Computed values

monoclinic AlVSe4 (#10) | PBE+D3(BJ) | average interlayer spacing: 5.765 Å
monoclinic Mo2S3Se (#10) | PBE+D3(BJ) | average interlayer spacing: 6.133 Å
monoclinic Hf2TiS3Se3 (#8) | r²SCAN+D3(BJ) | average interlayer spacing: 5.992 Å
Hf2TiS6 (C2/m) | PBE+D3(BJ) | average interlayer spacing: 5.682 Å
monoclinic HfSSe (#12) | PBE+D3(BJ) | average interlayer spacing: 5.978 Å
CoNiBr4 (C2/m) | rev-vdW-DF2 | average interlayer spacing: 6.081 Å
monoclinic ZrMoS4 (#8) | PBE+D3(BJ) | average interlayer spacing: 5.820 Å
SnMoS4 (Cm) | PBE+D3(BJ) | average interlayer spacing: 5.605 Å
monoclinic TaMoSe4 (#12) | PBE+D3(BJ) | average interlayer spacing: 6.281 Å
HfTaS2Se2 (Pm) | PBE+D3(BJ) | average interlayer spacing: 5.922 Å
monoclinic Mo3S4Se2 (#8) | PBE+D3(BJ) | average interlayer spacing: 6.172 Å
monoclinic ReWS4 (#6) | PBE+D3(BJ) | average interlayer spacing: 6.030 Å
monoclinic Cr2MoS6 (#12) | PBE+D3(BJ) | average interlayer spacing: 5.502 Å
TiSnSe4 (P2/m) | PBE+D3(BJ) | average interlayer spacing: 5.812 Å
monoclinic InTaS2Se2 (#6) | PBE+D3(BJ) | average interlayer spacing: 5.820 Å
monoclinic Sn2PtS4Se2 (#12) | PBE+D3(BJ) | average interlayer spacing: 5.623 Å
monoclinic HfZrTiSe6 (#8) | PBE+D3(BJ) | average interlayer spacing: 5.973 Å
Mo2ReS6 (Cm) | PBE+D3(BJ) | average interlayer spacing: 5.982 Å
monoclinic LuTaS2Se2 (#6) | PBE+D3(BJ) | average interlayer spacing: 5.811 Å
SnGeSb4Te8 (Cm) | PBE+D3(BJ) | average interlayer spacing: 13.61 Å
monoclinic Sc2BiSbSe4Te2 (#8) | PBE+D3(BJ) | average interlayer spacing: 9.579 Å
monoclinic ZrTiTe4 (#10) | PBE+D3(BJ) | average interlayer spacing: 6.418 Å
monoclinic MnZnBr4 (#10) | rev-vdW-DF2 | average interlayer spacing: 6.201 Å
W3MoS7Te (Cm) | r²SCAN+D3(BJ) | average interlayer spacing: 6.405 Å
monoclinic Hf2SnS6 (#12) | PBE+D3(BJ) | average interlayer spacing: 5.806 Å
monoclinic SnGeSe4 (#12) | PBE+D3(BJ) | average interlayer spacing: 5.932 Å
NbW2S6 (Cm) | PBE+D3(BJ) | average interlayer spacing: 5.903 Å
monoclinic SnGeS4 (#10) | PBE+D3(BJ) | average interlayer spacing: 5.766 Å
WMoSeTe3 (C2/m) | rev-vdW-DF2 | average interlayer spacing: 6.969 Å
monoclinic HfZrSe6 (#6) | PBE+D3(BJ) | average interlayer spacing: 9.258 Å
monoclinic ScBiSb2Te6 (#6) | PBE+D3(BJ) | average interlayer spacing: 10.02 Å
monoclinic Bi4Sb2Te9 (#8) | PBE+D3(BJ) | average interlayer spacing: 10.06 Å